First-principles data

[r2SCAN] Ba3Cu9Zn2 (Immm): interband ε2 (3 eV) = 7.9, interband ε2 (5 eV) = 4.0